With DFT (r2SCAN), we obtain for CaCo₂Ga₃ (space group Cmcm) a density of states within about 0.4 eV of the Fermi energy of 0.643 states/eV per atom.
With hybrid DFT (HSE06), we obtain for the (010) BaN₃Cl surface (space group P2₁/m) (6.7-Å-thick slab) an avg. NN distance rNN of 1.862 Å, a vertical distance between the film's topmost and bottommost nuclei of 5.457 Å and a minimum interatomic distance of 1.154 Å.
With DFT (PBEsol), we obtain for Sc₄P₃S (space group Cmmm) a mean atomic volume of 17.8 Å3/atom.
Calculations on the (11-20) CdHgSeTe surface (space group R3m) (4.5-Å-thick slab) with hybrid DFT (HSE06) yield a calculated Eg (direct) of 2.240 eV.
Calculations on the (001) Sr₈N₄O surface (space group F-43m) (5.4-Å-thick slab) with hybrid DFT (HSE06) yield a workfunction of 2.54 eV.
With DFT (PBEsol), we obtain for neutral antisite Ni on the Fe sublattice (next to 4 Fe, 4 Ni and 4 Pd) in Fe₃PtPdNi₃ (space group P4mm) (32-atom cell, μi = μi(pure element)) an E_form of 0.04 eV.
With HISS, we obtain for the (110) Pb₃Sn₃SeTe₅ surface (space group P2/m) (11.6-Å-thick slab) a VBM depth below vacuum of 4.71 eV.
Calculations on CaLa₂Cu₂O₆ (space group I4/mmm) with DFT (PBEsol) yield a ΔHf of -2.36 eV atom⁻¹.